[optB88-vdW] CdHg2ZnS4 (P3m1, trigonal): calculated band gap = 0.27 eV